* trigonal TaWSSe₃ (P3m1), neutral Ta vacancy (next to 6 Se), 36-atom cell, from the pure elements: DFT (r2SCAN) (remark: doubtful: it includes the strain energy of another functional's geometry) defect formation enthalpy ΔH_f 4.38 eV
* cubic ZrRhNiIn (F-43m), neutral Rh vacancy, 32-atom cell, from the pure elements: optB88-vdW (remark: doubtful: it includes the strain energy of another functional's geometry) defect formation enthalpy ΔH_f 1.13 eV
* trigonal YNiSn (P31m), neutral Ni vacancy (next to 6 Sn and 3 Y), 27-atom cell, from the pure elements: DFT (PBEsol) defect formation enthalpy ΔH_f 1.42 eV
* rhombohedral Rb₃BiF₆ (R3), neutral Rb vacancy (site 2 of 3), 30-atom cell, from the pure elements: PET-OMat-S (machine-learned potential) defect formation enthalpy ΔH_f 4.34 eV
* Ta3Mo2 (P4/mmm), neutral O interstitial, 40-atom cell, Ta-rich: DFT (r2SCAN) defect formation enthalpy ΔH_f -3.17 eV
* orthorhombic SiC (Amm2), neutral antisite Si on the C sublattice (next to 2 C), 48-atom cell, C-rich: optB88-vdW (remark: doubtful: it includes the strain energy of another functional's geometry) defect formation enthalpy ΔH_f 0.26 eV
* Ca2MnWN4 (Pmn21), neutral Mn-on-Ca antisite, 32-atom cell, from the pure elements: hybrid DFT (HSE06) defect formation enthalpy ΔH_f 1.64 eV
* monoclinic Ga₄Al₂N₃P₃ (P2), neutral Al vacancy (site 2 of 2), 24-atom cell, from the pure elements: SOGGA defect formation enthalpy ΔH_f 3.19 eV
* orthorhombic YTiAu₆ (Pmm2), neutral Au vacancy (site 2 of 4), 32-atom cell, from the pure elements: hybrid DFT (HSE06) (remark: doubtful: it includes the strain energy of another functional's geometry) defect formation enthalpy ΔH_f 1.39 eV
* Ti3Ga2N (P4132), neutral N vacancy, 24-atom cell, from the pure elements: PET-OMat-S (machine-learned potential) defect formation enthalpy ΔH_f 3.96 eV
* monoclinic HfZrSn₂O₈ (Pm), neutral antisite Zr on the Sn sublattice (site 1 of 2), 24-atom cell, from the pure elements: SevenNet-0 (machine-learned potential) defect formation enthalpy ΔH_f -5.38 eV
* orthorhombic PtNi₅Al₆ (Cmmm), neutral C interstitial defect, 36-atom cell, from the pure elements: hybrid DFT (HSE06) (remark: doubtful: it includes the strain energy of another functional's geometry) defect formation enthalpy ΔH_f 2.77 eV
* rhombohedral Ca₃Pd₂ (R-3), neutral B interstitial defect, 30-atom cell, Pd-rich: DFT (r2SCAN) defect formation enthalpy ΔH_f 1.24 eV
* monoclinic ZrTi₂O₆ (C2), neutral O vacancy (site 1 of 3), 36-atom cell, from the pure elements: DFT (PBEsol) defect formation enthalpy ΔH_f 6.19 eV
* trigonal LaBSiO₅ (P3₁), neutral He interstitial defect, 24-atom cell, from the pure elements: hybrid DFT (HSE06) defect formation enthalpy ΔH_f 1.01 eV
* rhombohedral Co₂AgAl₂ (R3m), neutral antisite Al on the Ag sublattice, 35-atom cell, from the pure elements: PET-OMat-S (machine-learned potential) defect formation enthalpy ΔH_f -1.01 eV
* monoclinic Y₂Sc₃AlN₆ (Pm), neutral Y vacancy (site 1 of 2), 24-atom cell, from the pure elements: hybrid DFT (HSE06) (remark: doubtful: it includes the strain energy of another functional's geometry) defect formation enthalpy ΔH_f 10.21 eV
* trigonal Hf₄ZrSe₈Te₂ (P3m1), neutral antisite Te on the Se sublattice (site 3 of 8), 45-atom cell, from the pure elements: rVV10 defect formation enthalpy ΔH_f 0.78 eV
* monoclinic Y₂Pt₈P (Cm), neutral O interstitial defect, 33-atom cell, from the pure elements: MS-B86bl (remark: doubtful: it includes the strain energy of another functional's geometry) defect formation enthalpy ΔH_f -0.90 eV
* monoclinic SnGe₃ (C2), neutral Ge vacancy (site 3 of 5), 36-atom cell, Sn-rich: PET-OMat-S (machine-learned potential) defect formation enthalpy ΔH_f 1.85 eV
* BaZrIr (P4/nmm), neutral Ir-on-Zr antisite, 24-atom cell, from the pure elements: hybrid DFT (HSE06) (remark: doubtful: it includes the strain energy of another functional's geometry) defect formation enthalpy ΔH_f 1.46 eV
* rhombohedral CsLuTe₂ (R-3m), neutral Cs vacancy, 28-atom cell, from the pure elements: DFT (PBEsol) (remark: doubtful) defect formation enthalpy ΔH_f 2.20 eV
* orthorhombic CaFe₂Al₃ (Cmcm), neutral Fe vacancy, 24-atom cell, from the pure elements: DFT (r2SCAN) defect formation enthalpy ΔH_f 1.52 eV
* orthorhombic Mn₄AlGe (Pmc2₁), neutral antisite Mn on the Al sublattice, 24-atom cell, from the pure elements: DFT (r2SCAN) defect formation enthalpy ΔH_f 1.32 eV